Simulation summary

| Compound | Symmetry | System | Theory | Remark | Result |
|---|---|---|---|---|---|
| gas-phase dissociative ionization e⁻ + nPrSH → CH2CH2SH + CH3⁺ + 2 e⁻ | - | parent molecule: 1-propanethiol | CCSD(T)//ωB97X-D3(BJ) | not checked against measurements | thermochemical threshold energy at 0 K 13.54 eV |
| C₂H₅ + O → C₂H₄ + OH reaction with all species adsorbed on Mo(110) | - | - | r²SCAN+rVV10//rev-vdW-DF2 | the same calculation in rev-vdW-DF2 missed its lab check | activation barrier from the separately adsorbed reactants 1.32 eV |
| Au solute at the Cu(111)∥bcc-Ta(110) CSL interface | - | most stable site, 1 solute atom per 0.78 nm² of interface area, commensurate at 14:10 surface cells, rotation 10.2°, ε(Ta) = 3.1% and -2.7% | r2SCAN | an idealized interface, with no sites tried inside the Ta | shortest Au-Cu distance from the solute 2.56 Å; shortest Au-Ta distance from the solute 2.70 Å; Bader charge of the Au solute -0.90 e; Voronoi volume of the Au solute 14.1 Å³ |
| crystalline MgF₂ | P42/mnm | etch reaction MgF2(s) + 2 HNMe2(g) → Mg(NMe2)2(g) + 2 HF(g) | HSE06-D3(BJ)//r²SCAN+rVV10 | only r2SCAN+rVV10 has a lab check's verdict | overall reaction energy per atom removed 7.01 eV |